According to HSE, the (110) face of Mg-Sc-Rh compound Mg3Sc4Rh in #123 (6.9 Å film) (remark: doubtful: it includes the strain energy of another functional's geometry) has an E_surf of 1.17 J/m^2.
According to GGA-PBEsol, the (001) face of scheelite-type cesium pertechnetate in #88 (7.0 Å film) has an E_surf of 0.11 J/m^2.
At the GGA-PBEsol level, the (100) face of Ti-W-Zn compound Ti5WZn2 in #139 (6.8 Å film) shows an E_surf of 2.11 J/m^2.
At the r²SCAN level, the (110) face of KAuC2 (potassium gold carbide) in #123 (9.0 Å film) shows an E_surf of 0.18 J/m^2.
According to GGA-PBEsol, the (11-20) face of ordered Ga0.5Al0.5P in #166 (9.6 Å film) has an E_surf of 0.97 J/m^2.
According to r2SCAN+D3(BJ), the (10-10) face of Sc-Ag-Ga compound ScAgGa in #189 (12.8 Å film) has an E_surf of 1.74 J/m^2.
At the GGA-PBEsol level, the (100) surface of CdZnS2 in P-4m2 (13.8 Å film) shows an E_surf of 0.46 J/m^2.
At the r²SCAN level, the (110) face of Ti-Nb-Ru compound TiNb2Ru3 in #123 (8.6 Å film) shows an E_surf of 2.38 J/m^2.
According to PET-OMat-S+D3(BJ) (machine-learned potential), the (100) surface of Mg4MnSTe4 in I-4 (14.7 Å film) has an E_surf of 0.75 J/m^2.
At the r2SCAN+SOC level, the (001) face of Ba-Ca compound Ba8Ca in #139 (9.4 Å film) (remark: doubtful: it includes the strain energy of another functional's geometry) shows an E_surf of 0.33 J/m^2.
At the GGA-PBEsol level, the (001) face of Mg-Zr-Co compound MgZrCo in #63 (11.9 Å film) shows an E_surf of 1.69 J/m^2.
At the r²SCAN level, the (100) face of ordered PbS0.5Se0.25Te0.25 in #12 (7.0 Å film) shows an E_surf of 0.59 J/m^2.
At the HSE level, the (100) face of Ba-Ca-Zn compound BaCaZn in #107 (13.5 Å film) (remark: doubtful: it includes the strain energy of another functional's geometry) shows an E_surf of 0.55 J/m^2.
At the HSEsol level, the (110) surface of ZrAu2Al in Fm-3m (4.6 Å film) (remark: doubtful: it includes the strain energy of another functional's geometry) shows an E_surf of 1.48 J/m^2.
At the HSE level, the (110) face of Sc-Ag-Zn compound ScAgZn2 in #216 (11.3 Å film) (remark: doubtful: it includes the strain energy of another functional's geometry) shows an E_surf of 1.18 J/m^2.
According to PET-MAD-S 1.6 (machine-learned potential), the (010) surface of Cd4ZnTe5 in Cm (9.0 Å film) has an E_surf of 0.28 J/m^2.
At the r2SCAN+SOC level, the (110) surface of TiTaWAl in P4mm (6.9 Å film) shows an E_surf of 2.50 J/m^2.
At the rMS-RPBEl level, the (110) face of Zn2OS in #122 (5.2 Å film) (remark: doubtful: it includes the strain energy of another functional's geometry) shows an E_surf of 0.45 J/m^2.
At the LDA level, the (001) surface of MgAgF4 in P21/c (10.8 Å film) shows an E_surf of 0.88 J/m^2.
According to LDA, the (10-10) face of CdGa2HfO6 (cadmium gallium hafnium oxide) in #164 (8.9 Å film) (remark: doubtful: it includes the strain energy of another functional's geometry) has an E_surf of 0.96 J/m^2.
At the GGA-PBEsol level, the (100) face of SrCoRuGe2 (strontium cobalt ruthenium germanide) in #119 (4.1 Å film) (remark: doubtful: this method may have relaxed the cell to another structure than the given one) shows an E_surf of 1.55 J/m^2.
According to vdW-DF2, the (110) surface of Al2SbBi in I-42d (13.3 Å film) (remark: doubtful: it includes the strain energy of another functional's geometry) has an E_surf of 0.48 J/m^2.
According to PET-OMat-S (machine-learned potential), the (101) face of V-Pt-Au compound V4Pt5Au in #123 (10.7 Å film) has an E_surf of 2.18 J/m^2.
According to HSE, the (110) surface of Y5InAl4 in P4/mmm (5.1 Å film) (remark: doubtful: it includes the strain energy of another functional's geometry) has an E_surf of 1.07 J/m^2.